DFT results

r2SCAN+rVV10 predicts that a free-standing (111) slab of polar orthorhombic (Pca21) Hf0.5Zr0.5O2 with 2 cation layers (polar axis [001], Hf planes alternating with Zr planes, O → 2 F substitution at a coverage of 4 per 45 Å² on each surface) (remark: not checked against measurements; it may have no barrier to the lower form; only metastable) has a cation Bader charge averaged over cation layer 1 (layer 1 at the positive polar face) of 2.73 e and a cation Bader charge averaged over cation layer 2 (layer 1 at the positive polar face) of 2.75 e.